PBEsol run on RuRhAl12 (space group Amm2), neutral Rh-on-Al antisite (next to 10 Al and 1 Ru), 28-atom simulation cell finished: density of states N(E) averaged over approximately E_F ± 0.4 eV = 0.297 states/eV per atom
PBEsol run on PdNi2 (space group Immm), (100) facet, 5.2-Å-thick slab finished: γ_surf = 2.32 J m-2
r²SCAN+SOC run on GeSi6C6Sn (space group Cm), neutral C-on-Si antisite (site 1 of 6), 28-atom simulation cell finished: density of states N(E) averaged over approximately E_F ± 0.4 eV = 0.078 states/eV per atom
PBEsol run on ScPd2Ag (space group P4/mmm), neutral Sc vacancy, 32-atom simulation cell finished: density of states N(E) averaged over approximately E_F ± 0.4 eV = 0.171 states/eV per atom